Computed values

Calculations on the cesium potassium platinum selenide CsKPt3Se4 (space group Fmm2, no. 42) with WC yield a hole effective mass mh* harmonically averaged over directions of 0.759 mₑ.
Calculations on BrF3Sn2 (space group Cmcm, no. 63) with r2SCAN+SOC yield a hole effective mass mh* harmonically averaged over directions of 0.799 mₑ.
Calculations on Cs2AgBiBr6 (space group Fm-3m) (at 4 GPa) with r2SCAN meta-GGA yield a hole effective mass mh* harmonically averaged over directions of 0.313 mₑ.
With r2SCAN meta-GGA, we obtain for NaAlSe2 (space group R-3m) a hole effective mass mh* harmonically averaged over directions of 0.559 mₑ.
With GLLB-SC, we obtain for the beryllium magnesium mercury selenide Be2MgHgSe4 (space group I-4, no. 82) a hole effective mass mh* harmonically averaged over directions of 0.390 mₑ.
Calculations on intermetallic BaSr3Ca4Sn4 (space group Pm, no. 6) with DFT (PBEsol) (remark: doubtful: the gap is so narrow that the bands may be inverted) yield a hole effective mass mh* harmonically averaged over directions of 0.336 mₑ.
With r2SCAN meta-GGA, we obtain for the calcium beryllium zinc sulfide CaBeZn2S4 (space group P3m1, no. 156) a hole effective mass mh* harmonically averaged over directions of 0.771 mₑ.
Calculations on the barium tin lead oxide Ba2SnPb3O6 (space group P1, no. 1) with BEEF-vdW (remark: doubtful) yield a hole effective mass mh* harmonically averaged over directions of 1.138 mₑ.
With DFT-LDA, we obtain for Al2AsSb (space group P3m1, no. 156) a hole effective mass mh* harmonically averaged over directions of 0.241 mₑ, a GH of 35.45 GPa, a VRH Young's modulus of 89.61 GPa, an elastic stiffness constant C11 of 115.0 GPa and an elastic stiffness constant C12 of 41.59 GPa.
With r2SCAN meta-GGA, we obtain for the rubidium potassium beryllium phosphide Rb2K2BeP2 (space group R3m, no. 160) a hole effective mass mh* harmonically averaged over directions of 2.310 mₑ, a max. Γ phonon freq. (computed cell) of 867.4 cm^-1 and a ΔH_mix relative to Rb4BeP2 (R-3m) and K4BeP2 (R-3m) of 7.098 meV/atom.
Calculations on HfPt2S6Se2Zr (space group Cm, no. 8) with rVV10 yield a hole effective mass mh* harmonically averaged over directions of 0.807 mₑ, a GH of 26.51 GPa, a VRH Young's modulus of 66.00 GPa, a max. Γ phonon freq. (computed cell) of 316.2 cm^-1, a ΔH_mix relative to ZrPtS3Se (P3m1) and HfPtS3Se (P3m1) of 0.160 meV/atom and a Poisson's ratio νH in the Hill approximation of 0.245.
With DFT-LDA, we obtain for the copper indium aluminum selenide CuIn4AlSe8 (space group P-42m, no. 111) (remark: doubtful: the gap is so narrow that the bands may be inverted) a hole effective mass mh* harmonically averaged over directions of 0.182 mₑ.
With optB88-vdW, we obtain for the cesium niobium sulfide CsNbS3 (space group Amm2, no. 38) a hole effective mass mh* harmonically averaged over directions of 0.847 mₑ.
With OFR2, we obtain for BrCsF2 (space group R-3m, no. 166) a hole effective mass mh* harmonically averaged over directions of 2.376 mₑ.
Calculations on the mercury tantalum oxide HgTa2O6 (space group Imm2, no. 44) with GAM (remark: doubtful) yield a hole effective mass mh* harmonically averaged over directions of 3.006 mₑ.
Calculations on the lanthanum bismuth gallium oxide LaBiGa2O6 (space group R3, no. 146) with r2SCAN+D3(BJ)-ATM yield a hole effective mass mh* harmonically averaged over directions of 1.729 mₑ.